First-principles data

Calculations on orthorhombic La4Te7 (space group Cmm2) with HISS yield a mean density of states in a window of roughly ±0.4 eV centred on EF of 0.121 states/eV per atom. Calculations on a neutral missing O atom (V_O) (1-fold site) in rhombohedral CaNi2P2O8 (space group R-3) (52-atom simulation cell, with respect to the elemental phases) with r²SCAN yield a defect formation enthalpy ΔHf of 4.29 eV. Calculations on magnesium aluminum oxide spinel (space group Fd-3m) with PBEsol yield a calculated largest energy gap near the Fermi level of 5.216 eV and a calculated energy separation between the highest filled and lowest empty states of 5.216 eV. With r2SCAN+rVV10, we obtain for Nb4WC2N3 (space group P3m1) a mean density of states in a window of roughly ±0.4 eV centred on EF of 0.310 states/eV per atom. Calculations on Pt substituting for Al in Ti3AlC2 (space group P63/mmc) (1 in 8) with PBEsol yield a substitution energy E_sub of -0.18 eV. Calculations on a sheet of LiZnCl3 (space group C2/m) (2 layers) with HSE06+D3 yield a calculated band gap of 6.10 eV. Calculations on Ga substituting for Al in MnFe2Al (space group I4/mmm) (1 in 8) with SevenNet-0 (machine-learned potential) yield a substitution energy E_sub of 0.46 eV. With MS-B86bl, we obtain for Zr2TaSi2 (space group P4/mbm) a calculated band gap of 0.00 eV.